Computed values

[HSE06] h-BN (P6₃/mmc), oxygen substituting for nitrogen (ON), total magnetic moment 0 μB for q = +1 and 1 μB for q = 0 (remark: from an extrapolated curve; such values missed their lab check): energy released on relaxing charge state 0 from the equilibrium geometry of charge state +1 to its own = 1.04 eV, S (q = 0, from the q = +1 geometry) = 19
[r²SCAN+rVV10] Pd(111) surface carrying 22.9 adsorbed oxygen atoms per nm², with no termination before adsorption, cell area 0.79 nm² (remark: a rebuilt layer, which a real surface needn't reach; its electronic state is in doubt; r2SCAN+rVV10's magnetism here may be an artefact): initial-state mean Bader charge of the surface palladium atoms that go on to bond 1 added O = 0.03 e, mean Bader charge of surface Pd bonded to 1 added O, after modification = 0.25 e, average backbond length to Pd before the modification for surface Pd bound to 1 of the added O (intact backbonds only) = 2.749 angstrom, final mean length of surviving Pd–Pd back bonds at surface Pd coordinated by 1 added O = 2.748 angstrom
[r²SCAN] Ta₂AlC (P6₃/mmc), nitrogen in an interstitial position (Nᵢ), N₂ partial pressure of 1 bar, provided no compound precipitates (remark: not checked against measurements; beyond the dilute limit, so only a formal value): log10 of the equilibrium concentration of dissolved N in atoms per host atom at 100 °C = 16.3, log10 of the equilibrium concentration of dissolved N in atoms per host atom at 400 °C = 6.7, log10 of the equilibrium concentration of dissolved N in atoms per host atom at 800 °C = 2.3
[one-shot HSE06 on r²SCAN+rVV10 orbitals and geometries] substrate-free ZrO₂ film 6 cation layers thick, cut parallel to the (010) plane of the antipolar Pbca crystal, Miller indices referred to a 10.1 × 5.3 × 5.1 Å cell, 2 HF adsorbed per 51 Å² surface cell on each side (remark: not checked against measurements; sensitive to the arrangement of H; the k-mesh can miss a band edge): E_ea relative to the bulk conduction-band edge (mean of both sides) = 2.99 eV
[G0W0@ωB97X-D3(BJ)//ωB97X-D3(BJ)] gaseous GaMe(NH2)2, name: diamido(methyl)gallium (remark: not checked against measurements): electron binding energy of occupied level 2, numbered downward from the highest with degenerate levels taken together = 9.9 eV, electron binding energy of occupied level 3, numbered downward from the highest with degenerate levels taken together = 10.8 eV, electron binding energy of occupied level 4, numbered downward from the highest with degenerate levels taken together = 12.5 eV, electron binding energy of occupied level 5, numbered downward from the highest with degenerate levels taken together = 14.1 eV, electron binding energy of occupied level 6, numbered downward from the highest with degenerate levels taken together = 15.4 eV, electron binding energy of occupied level 7, numbered downward from the highest with degenerate levels taken together = 16.1 eV
[binary-encounter-Bethe (BEB) theory on Hartree-Fock orbitals with an ωB97M-V threshold] gaseous SiH(SH), name: hydrido(sulfanyl)silicon (remark: this method missed its lab check): maximum of the total ionization cross section σ_ion(E) for electron collisions = 8.17 Å²
[LAK on r²SCAN geometries] a-In-Zn-O (cation ratio In:Zn = 5:1), O atom (bonded to 1 In and 3 Zn; 3.70 Å from the defect) at interstitial H (charge -1; as a hydroxyl; nearest metals Zn at 2.5 Å, In at 2.6 Å, In at 2.6 Å, In at 2.7 Å and In at 3.1 Å) (remark: such values missed their lab check; a learned potential made the glass; it may ionize in a larger cell; metals trap two of the electrons, and in HSE06 such forms are almost never as stable as charge +1; includes a lasting rearrangement of the glass): ¹⁷O quadrupolar coupling constant C_Q = -1.29 MHz
[r²SCAN] Ni2Si (Pnma), Os migration by the vacancy mechanism, on Ni's site, paired with a vacancy of Ni, axes b < a < c (remark: this method missed its lab check): E_a for diffusion at constant c_v = 1.57 eV
[r²SCAN+rVV10] amorphous SiO₂ with 1.4 free OH per nm², ligand transfer O* + CH3COCl → O-CO(CH3)* + Cl*, which hands Cl to a top Si atom (originally bonded to 4 O), cell area 1.45 nm² (remark: one patch of a glass that a learned potential made; the site is in a strained three-membered ring; the surface is metastable, as it has a lower form): ZPE(TS) − ZPE(adsorbed state) = -0.03 eV, zero-point energy correction to the transition-state energy, relative to the separated reactants = 0.03 eV, zero-point energy contribution to the adsorption energy prior to reaction = 0.06 eV, difference in zero-point vibrational energy between the product and the separated reactants = 0.07 eV
[HSE06] B4 ZnO, platinum substituting for zinc (PtZn), spin-1/2 center with charge -1, near-Cs symmetry: sum of O atomic spin populations = 0.30 electrons, sum of Pt atomic spin populations = 0.61 electrons, sum of Zn atomic spin populations = 0.09 electrons
[DD-r²SCAN] diamond (C), vacancy-vacancy pair (VC–VC), total magnetic moment 2 μB for q = 0 and 1 μB for q = -1 (remark: the spin is unsure; may be a broken-symmetry spin state): mass-weighted displacement ΔQ between charge states 0 and -1 = 0.37 amu^½ Å, largest atomic displacement between the 0 and -1 charge states = 0.06 angstrom
[r²SCAN on HSE06 geometries] wurtzite GaN, potassium substituting for gallium (KGa), charge 0, spin 1, about Cs symmetry, nucleus: Ga with 4 N at 1.92 to 1.94 Å, 1.94 Å from the atom with the most spin, mean of 2 alike: ⁶⁹Ga nuclear quadrupole coupling eQV_zz/h = 14.3 MHz, spin density integrated over the atom's Voronoi cell = -0.008 electrons
[HISS] bixbyite Y₂O₃, cobalt substituting for yttrium (CoY), Y sublattice position coordinated by 6 O atoms, mean separation 2.28 Å, total spin magnetization 5 μB (charge state +3), 6 μB (charge state +2) (remark: the same atoms are lower as another defect; may be a broken-symmetry spin state; the spin is unsure; the host itself traps this carrier about as well; this method missed its lab check): triple donor level (+3/+2) above E_v = 0.83 eV, triple donor level (+3/+2) below E_c = 5.59 eV
[HSE06] ordered Hf₀.₅Zr₀.₅O₂ (Pc), lanthanum-tantalum pair (LaHf–TaHf), polar orthorhombic phase, Hf and Zr in alternate (001) planes, charge -1, spin 1/2, about C1 symmetry, nucleus: Ta with 7 O at 1.97 to 2.32 Å, part of the defect and with the most spin (remark: transition-metal guests' couplings missed their lab check; the orbital term is left out, and may be large; the isotropic part lacks core polarization; in a test radical the isotropic part was over 25% off the all-electron value): ¹⁸¹Ta anisotropic hyperfine parameter b (A∥ = a + 2b) = -73.9 MHz
[HSE06 on r²SCAN geometries] amorphous Ga-Zn oxide (Ga:Zn = 2:1), Ga atom (bonded to 5 O at 1.85 to 2.24 Å), defect-free, quenched sample 6 (remark: such values missed their lab check; a learned potential made the glass): ⁷¹Ga quadrupolar coupling constant C_Q = -15.1 MHz
[HSE06 on r²SCAN+rVV10 geometries] wz-GaN with a cation-site In concentration of 16.7%, (0001) film, ε_xx = ε_yy = -1%, single SQS cell (Ga₄₀In₈N₄₈), lowest unconstrained switching pathway found, 48 f.u. switched: calculated E_g (at the transition state) = 2.7 eV
[r²SCAN+rVV10] hydroxylated rutile SnO2(110), with 4.7 terminal OH and 4.7 bridging OH per nm², reaction OH* + H2O2 → OOH* + H2O (surface group's replacement), 1.29 nm² cell (remark: not checked against measurements; sensitive to the slab's thickness): precursor-state adsorption energy before reaction (negative = bound) = -0.66 eV, reaction energy ΔE, separated reactants → separated products = 0.16 eV, best-site reaction energy including product desorption, from separated reactants to separated products (best of the sites found) = -0.23 eV, pre-desorption reaction energy, from separated reactants to adsorbed products = -0.57 eV, ΔE_des of the gaseous product = 0.72 eV
[HSE06] rutile TiO2 (P42/mnm), Hg on Ti's site, charge -1, spin 1/2, about Ci symmetry, nucleus: Hg with 6 O at 2.11 to 2.31 Å, part of the defect and with the most spin (remark: this charge is never the stable one): spin density integrated over the atom's Voronoi cell = 0.256 electrons, l = 0 projected spin population in the atom's PAW sphere = -0.022 electrons, PAW-sphere p spin population of the atom = -0.018 electrons, d-orbital spin population in the atom's PAW sphere = 0.280 electrons
[HSE06 on r²SCAN geometries] amorphous InGaZnO₄ generated with a cooling rate of 270 K/ps, Zn atom (bonded to 4 O; 1.96 Å from the defect) at an O vacancy with one H 2.1 Å away (charge -1; as H on metal; the missing O was bonded to 1 Ga and 3 Zn; the metals nearest to the vacant site are Ga at 1.7 Å, Zn at 1.8 Å, Zn at 2.0 Å, Zn at 2.6 Å and Zn at 2.7 Å) (remark: such values missed their lab check; a learned potential made the glass; it may ionize in a larger cell; metals trap two of the electrons, and in HSE06 such forms are almost never as stable as charge +1; includes a lasting rearrangement of the glass): zinc-67 quadrupolar coupling C_Q = 29.2 MHz
[r²SCAN molecular dynamics] clean β-Si₃N₄ (0001) surface after reconstruction, one impact of a neutral 50 eV Ar atom, incident at 75° from the normal, on a line that passes 0.98 Å from N at the top and 1.38 Å from Si 0.6 Å below the top, slab at 0 K (remark: one trajectory, not a mean): maximum depth d_max of Ar below the topmost host atom (negative above it) = -1.32 angstrom, minimum projectile–N distance along the trajectory = 1.63 angstrom, minimum projectile–Si distance along the trajectory = 2.29 angstrom, energy of the most energetic Si recoil in the target = 1.48 eV, energy of the most energetic N recoil in the target = 5.89 eV
[LDA] an α-In2Se3-type monolayer of Al2Te3, in a form with sixfold metals and the middle anion centred (AbCaB), on the polar form's lattice (remark: not checked against measurements; the gap closes away from the polar form, so it's sensitive to the k-mesh): ΔE relative to the polar phase = 148.27 meV per 5-atom cell
[ωB97M-V/SMD//B3LYP-D4 with no outer waters] [In(C₆H₁₈N₄)(H₂O)₂]³⁺ in aqueous solution, distorted octahedral, singlet, ligand bound by 4 amine N; ligand, in any protonation state: triethylenetetramine: lowest indium–amine N Wiberg bond order = 0.35, max. Wiberg bond order In···N (ligand amine) = 0.40, WBI for the In–O_water bond = 0.28
[r²SCAN] Cu₃Al (Pmmn), freestanding 1.16-nm-thick (010)-oriented thin film, a shorter than b, 9 atomic layers, Al/Cu-terminated on both faces: DOS at E_F = 0.267 states/(eV atom)
[harmonic transition-state theory on optB88-vdW//rev-vdW-DF2] SiH₂I₂* → SiH₂I* + I* on Si-terminated RhSi(011) (MnP type, b < a < c) with 10.1 F nm⁻² preadsorbed, A = 1.58 nm² (remark: the same calculation in rev-vdW-DF2 missed its lab check on clean surfaces' barriers; the layer has a lower arrangement that the search missed; the barrier may be too high, as the path starts above the reactants' lowest state; the surface itself rearranges; counts from the reactant's rearranged layer; the top may be too high, as its layer is in a higher form than the reactant's; may include a further rebuilding of the surface): log10 of the probability of reaction per impinging gas molecule at 300 °C, provided the layer does not block it = -21.4
[HSE06] β-Ga₂O₃ (C2/m), substitutional Tc on the Ga site, charge +1, spin 3/2, on the Ga site with 6 O at a mean 2.00 Å, about Cs symmetry, nucleus: Ga with 4 O at 1.82 to 1.89 Å, 3.45 Å from the atom with the most spin, mean of 2 alike: ⁶⁹Ga nuclear quadrupole coupling eQV_zz/h = 20.9 MHz, η_Q = 0.32, spin density integrated over the atom's Voronoi cell = 0.003 electrons, l = 0 projected spin population in the atom's PAW sphere = 0.002 electrons, PAW-sphere p spin population of the atom = 0.002 electrons, d-orbital spin population in the atom's PAW sphere = 0.001 electrons
[r²SCAN] amorphous In-Ga oxide (In:Ga = 1:1), O atom (bonded to 2 In and 1 Ga at 1.83 to 2.10 Å), defect-free, quenched sample 6 (remark: such values missed their lab check; a learned potential made the glass): ¹⁷O quadrupolar coupling constant C_Q = 4.19 MHz, asymmetry parameter η of the electric field gradient tensor = 0.80
[r²SCAN+rVV10//rev-vdW-DF2] dissociation step *HCOOH → *HCO + *OH on Cl/Ir(111) with 7.8 Cl atoms per nm² already on the surface, A = 1.03 nm² (remark: not checked against measurements; the layer rearranges into a higher form than its reference, and a lower one may exist; the search may have missed a lower arrangement of the layer): ΔE_r (each adsorbed species calculated separately) = 0.62 eV
[LAK on r²SCAN geometries] a-Ga-Zn-O (cation ratio Ga:Zn = 1:1), Zn atom (neighbours O at 1.95, 1.95 and 2.04 Å; H at 1.58 Å; nearest metal Ga at 2.71 Å; 1.58 Å from the defect) at an O vacancy holding one H (charge 0; as H on metal; the missing O was bonded to 1 Ga and 3 Zn; nearest metals Zn at 1.8 Å, Ga at 1.9 Å, Zn at 1.9 Å, Zn at 2.0 Å and Zn at 3.7 Å) (remark: not checked against measurements; a learned potential made the glass; it may ionize in a larger cell; the isotropic part lacks core polarization; this form is never the stable one in HSE06): ⁶⁷Zn isotropic hf coupling = 49.9 MHz, ⁶⁷Zn hyperfine coupling A_xx (smallest-magnitude principal value) = 46.7 MHz, ⁶⁷Zn hyperfine coupling A_yy (intermediate-magnitude principal value) = 47.9 MHz, principal ⁶⁷Zn hyperfine coupling constant of largest magnitude = 55.2 MHz
[PBEsol on rescaled r²SCAN geometries] Mo (Im3̄m), iodine in an interstitial position (Iᵢ), preferred site, I with 9 neighboring Mo, host Mo displaced from regular lattice positions, I referenced to gas-phase I2 (remark: not checked against measurements; the small cell strains the interstitial, raising its energy): dissolution energy neglecting zero-point vibrations = 10.29 eV, solution energy with zero-point vibrational energy (ZPVE) evaluated at the r2SCAN level = 10.33 eV
[PBEsol on r²SCAN+rVV10 geometries] perovskite-type SrZrO₃ in which silicon replaces 1 of the zirconium atoms in 8 formula units, space group R3̄, zero stress, pseudocubic axes with a ≤ b ≤ c (remark: not checked against measurements): average a-axis dynamical effective charge of strontium = 2.53 e, bb component of the Born effective charge tensor averaged over Sr sites = 2.53 e, mean strontium Born dynamical charge along c = 2.53 e, average a-axis dynamical effective charge of zirconium = 5.86 e, bb component of the Born effective charge tensor averaged over Zr sites = 5.86 e, mean zirconium Born dynamical charge along c = 5.86 e
[HSE06] zinc-blende GaAs (F4̄3m), oxygen-silicon pair (OAs–SiGa), charge -1, spin 1/2, about Cs symmetry, nucleus: As with 4 Ga at 2.43 to 2.55 Å, 2.55 Å from the atom with the most spin, mean of 2 alike (remark: this charge is never the stable one; the isotropic part lacks core polarization; in a test radical the isotropic part was over 25% off the all-electron value): A_iso(⁷⁵As) = 79.1 MHz, axial component T of the As-75 hyperfine tensor (A∥ = a_iso + 2T) = 7.43 MHz
[r²SCAN ΔSCF on r²SCAN+rVV10 geometries] hydroxylated (111) surface of bixbyite-type In₂O₃ with a bridging OH coverage of 3.4 nm⁻², surface In atom (bonded to 5 O, and to O of the adsorbate; 1.4 Å below the adsorbate-free surface's top heavy atom; one of 2 alike) beside the adsorbed product of the step OH* + HCOOH → O2CH* + H2O, surface concentration Γ = 0.56 nm⁻² (remark: its calibration, in a metal, may not carry over; the product may have lower forms): binding energy E_b of the indium 3d5/2 level with respect to the vacuum level of the surface without adsorbates (calibrated to one measured line) = 448.39 eV